{"formula": "GeSbTe3", "sg": "R-3", "xc": "HSE06", "calculated min. direct gap [eV]": 0.54, "calculated band gap with SOC [eV]": 0.34}
{"formula": "tetragonal OsMn4V5", "sg": "P4/mmm", "xc": "r2SCAN", "formation enthalpy [eV/atom]": -0.3}
{"formula": "tetragonal Mn31CdN32", "sg": "I4/mmm", "xc": "r2SCAN", "total magnetic moment per atom [μ_B/atom]": 0.1}
{"formula": "rhombohedral Ca18Sr8BaO27", "sg": "R-3m", "xc": "r2SCAN", "mass density [g/cm^3]": 4.08, "energy above the convex hull of competing phases [meV/atom]": 35, "atomization energy per atom [eV/atom]": 5.51}
{"formula": "orthorhombic Ru2W", "sg": "Cmcm", "case": "neutral tungsten-site vacancy", "xc": "r2SCAN", "vacancy-induced change in total magnetic moment [Bohr magnetons]": 0.00}
{"formula": "monoclinic Rh8Sr7NaTe8O48", "sg": "C2", "xc": "r2SCAN", "bulk modulus [GPa]": 97}
{"formula": "stannite SnBeCu2S4", "xc": "an optimally tuned hybrid (PBE-based)", "optimally tuned short-range exact-exchange fraction [%]": 25.5, "spatial spread of the Wannier orbital on which the hybrid functional is tuned [Å²]": 0.83}
{"formula": "TaNiP2", "sg": "Pnma", "xc": "r2SCAN", "total magnetic moment per atom [μ_B/atom]": 0.0}
{"formula": "tetragonal BiPd6Sc", "sg": "P4/mmm", "case": "vacancy: Pd2", "xc": "r2SCAN, with the LDA for the positron, unrelaxed", "positron lifetime with Pd2 missing [ps]": 184}
{"formula": "monoclinic Au2Pd8Te(51-1) slab", "sg": "C2/m", "xc": "r2SCAN", "electron work function [eV]": 5.1}
{"formula": "rhombohedral Au2Pt3", "sg": "R-3m", "xc": "r2SCAN", "mass density [g/cm^3]": 20.20, "energy above the convex hull of competing phases [meV/atom]": 34, "atomization energy per atom [eV/atom]": 4.74, "density of states at the Fermi energy [per eV per atom]": 1.03}
{"formula": "ZrRh2Au", "sg": "P4/mmm", "xc": "r2SCAN", "shear modulus [GPa]": 99, "E [GPa]": 256}
{"formula": "rhombohedral Al4ScLa", "sg": "R-3m", "xc": "r2SCAN+rVV10", "mass density [g/cm^3]": 3.99, "energy above the convex hull of competing phases [meV/atom]": 54, "atomization energy per atom [eV/atom]": 4.39, "density of states at the Fermi energy [per eV per atom]": 0.66}
{"formula": "AgAl3As2Te2", "sg": "P-4m2", "case": "(114) surface", "xc": "r2SCAN", "remark": "on (114), C next to Al, H to As", "r2SCAN final-state (FS) energy of CH4 split into neighbouring adsorbates [eV]": 0.47}
{"formula": "Ta3Se4", "sg": "P63/m", "xc": "r2SCAN+rVV10", "mass density [g/cm^3]": 9.53, "energy above the convex hull of competing phases [meV/atom]": -2, "atomization energy per atom [eV/atom]": 5.96, "density of states at the Fermi energy [per eV per atom]": 0.41}
{"formula": "Er2NiCu", "sg": "Amm2", "xc": "r2SCAN", "remark": "4f moments left out", "total magnetic moment per atom [μ_B/atom]": 0.0}